CsScCdF<sub>6</sub> [P312] | r2SCAN meta-GGA | D<sub>calc</sub> 3.650 g/cm³ | ⟨d<sub>NN</sub>⟩ 2.161 angstrom | cell length a 5.815 angstrom | cell parameter along the c axis 6.280 angstrom | average nearest-neighbor distance at the 2-coordinate F site 2.132 angstrom
PdAuZn [I4mm] | r2SCAN meta-GGA | D<sub>calc</sub> 13.43 g/cm³ | ⟨d<sub>NN</sub>⟩ 2.628 angstrom | cell length a 2.947 angstrom | cell parameter along the c axis 10.50 angstrom | average nearest-neighbor distance at the 12-coordinate Zn site 2.748 angstrom
Sr<sub>2</sub>Cu<sub>2</sub>HgO<sub>2</sub>Se<sub>2</sub> [I4/mmm] | r2SCAN meta-GGA | D<sub>calc</sub> 6.803 g/cm³ | ⟨d<sub>NN</sub>⟩ 2.454 angstrom | cell length a 4.330 angstrom | cell parameter along the c axis 18.04 angstrom | average nearest-neighbor distance at the 4-coordinate Hg site 2.165 angstrom
AgRhS2 [P3m1] | HSE06 hybrid DFT | D<sub>calc</sub> 6.296 g/cm³ | ⟨d<sub>NN</sub>⟩ 2.379 angstrom | cell length a 3.509 angstrom | cell parameter along the c axis 6.800 angstrom | shortest distance between rhodium and a neighbouring atom 2.340 angstrom
Ca<sub>2</sub>LaTaO<sub>6</sub> [R-3] | r2SCAN meta-GGA | D<sub>calc</sub> 5.698 g/cm³ | ⟨d<sub>NN</sub>⟩ 2.105 angstrom | cell length a 5.926 angstrom | cell parameter along the c axis 14.26 angstrom | average nearest-neighbor distance at the 6-coordinate Ca site 2.421 angstrom
Zr<sub>3</sub>CN<sub>2</sub> [Immm] | r2SCAN meta-GGA | D<sub>calc</sub> 7.001 g/cm³ | ⟨d<sub>NN</sub>⟩ 2.304 angstrom | cell length a 3.274 angstrom | lattice constant b 4.620 angstrom | cell parameter along the c axis 9.838 angstrom | average nearest-neighbor distance at the 6-coordinate Zr site 2.315 angstrom
BaRuCoAs2 [I-4m2] | r2SCAN meta-GGA | D<sub>calc</sub> 7.242 g/cm³ | ⟨d<sub>NN</sub>⟩ 2.581 angstrom | cell length a 3.986 angstrom | cell parameter along the c axis 12.91 angstrom | average nearest-neighbor distance at the 16-coordinate Ba site 3.608 angstrom
ordered In<sub>0.4</sub>Ga<sub>0.6</sub>N [I-4m2] | r2SCAN meta-GGA | D<sub>calc</sub> 6.527 g/cm³ | ⟨d<sub>NN</sub>⟩ 2.002 angstrom | cell length a 3.307 angstrom | cell parameter along the c axis 23.68 angstrom | average nearest-neighbor distance at the 4-coordinate N site 2.037 angstrom